Simulation summary

gas-phase reaction Hf(N(CH3)2)3Cp + Si(NH2)4 → Hf(NHSi(NH2)3)(N(CH3)2)3 + CpH, second reactant: a molecular model of an amino group; surface modeled: silicon nitride / ωB97M-V//ωB97X-D3(BJ) (remark: not checked against measurements; the new group bends back onto the metal, which a surface may not allow) / ΔH$_{r}$(T = 298 K): 38.8 kJ mol⁻¹ / Gibbs free energy of reaction at 100 °C and 1 bar: 31.5 kJ mol⁻¹ / Gibbs free energy of reaction at 200 °C and 1 bar: 30.7 kJ mol⁻¹ / Gibbs free energy of reaction at 300 °C and 1 bar: 30.2 kJ mol⁻¹ / Gibbs free energy of reaction at 400 °C and 1 bar: 29.9 kJ mol⁻¹
the gas-phase oxidative addition Rh(acac)(cod) + HCl → RhH(acac)(cod)Cl, acac: acetylacetonate, cod: 1,5-cyclooctadiene / PW6B95-D3(BJ)//ωB97X-D3(BJ) (remark: the same calculation in ωB97M-V missed its lab check on transition metals' reaction enthalpies; a species has a lower, rearranged form) / ΔH$_{r}$(T = 298 K): 8.5 kJ mol⁻¹
gas-phase insertion Ru(CH3)Cp(CO)2 + SiH2 → Ru(SiH2CH3)Cp(CO)2 / PBE0-D3(BJ)//ωB97X-D3(BJ) (remark: the same calculation in ωB97M-V missed its lab check on transition metals' reaction enthalpies) / ΔH$_{r}$(T = 298 K): -370.5 kJ mol⁻¹
gas-phase reaction SbH2I → SbH + HI / r2SCAN-D4//PBE0-D3(BJ) (remark: not checked against measurements) / 298 K reaction enthalpy: 172.4 kJ mol⁻¹
gas-phase reaction AlClF2 → AlClF + F / optB88-vdW//PBE0-D3(BJ) (remark: not checked against measurements) / ΔH$_{r}$(T = 298 K): 638.3 kJ mol⁻¹
the gas-phase ligand exchange MoO2Cl2 + SiH(CH3)3 → MoH(O)2Cl + SiCl(CH3)3 / ωB97M-V//ωB97X-D3(BJ) (remark: not checked against measurements) / ΔH$_{r}$(T = 298 K): 4.4 kJ mol⁻¹ / Gibbs free energy of reaction at 100 °C and 1 bar: 1.6 kJ mol⁻¹ / Gibbs free energy of reaction at 200 °C and 1 bar: 0.7 kJ mol⁻¹ / Gibbs free energy of reaction at 300 °C and 1 bar: -0.3 kJ mol⁻¹ / Gibbs free energy of reaction at 400 °C and 1 bar: -1.3 kJ mol⁻¹
gas-phase reaction TiCp(OMe)3 → TiCpH(OMe)2 + HCHO / CCSD(T)//PBE0-D3(BJ) (remark: not checked against measurements) / 298 K reaction enthalpy: 205.1 kJ mol⁻¹
the gas-phase reaction Hf(MeCp)2Me(OMe) → Hf(MeCp)2HMe + HCHO / ωB97M(2)//PBE0-D3(BJ) (remark: not checked against measurements) / 298 K reaction enthalpy: 232.9 kJ mol⁻¹
gas-phase reaction ScCp3 + NH3 → ScCp2(NH2) + CpH / r2SCAN-D4//PBE0-D3(BJ) (remark: not checked against measurements) / 298 K reaction enthalpy: 15.4 kJ mol⁻¹
the gas-phase reaction IrCp(chd) + H2 → IrH(chd) + CpH, chd: 1,3-cyclohexadiene / r2SCAN-D4//PBE0-D3(BJ) (remark: not checked against measurements) / 298 K reaction enthalpy: 235.4 kJ mol⁻¹
gas-phase reaction Co(CO)3(NO) → Co(CO)3 + NO / ωB97M-V//PBE0-D3(BJ) (remark: not checked against measurements; spin-contaminated) / ΔH$_{r}$(T = 298 K): 151.3 kJ mol⁻¹
gas-phase reaction RuO4 + Si(NH2)4 → RuO3(NHSi(NH2)3)(OH), second reactant: a molecular model of an amino group; surface modeled: silicon nitride / r2SCAN-D4//ωB97X-D3(BJ) (remark: not checked against measurements; a species has a lower, rearranged form) / ΔH$_{r}$(T = 298 K): 72.2 kJ mol⁻¹
gas-phase reaction SiI3N(C(CH3)(NCH3))(CH3) → CH3NC(CH3)NCH2 + SiHI3 / optB88-vdW//PBE0-D3(BJ) (remark: not checked against measurements) / ΔH$_{r}$(T = 298 K): 199.7 kJ mol⁻¹
gas-phase reaction SiF3N(CH3)2 → SiF3N(CH2)(CH3) + H / RPBE//PBE0-D3(BJ) (remark: not checked against measurements) / ΔH$_{r}$(T = 298 K): 364.0 kJ mol⁻¹
homogeneous gas-phase protolytic reaction between InF$_{3}$ and HCOOH producing In(HCOO)F$_{2}$ and HF / PW6B95-D3(BJ)//ωB97X-D3(BJ) / ΔH$_{r}$(T = 298 K): -62.8 kJ mol⁻¹
gas-phase reaction SnH3(OEt) → SnH3(OH) + C2H4 / ωB97M(2)//PBE0-D3(BJ) (remark: not checked against measurements) / 298 K reaction enthalpy: 56.6 kJ mol⁻¹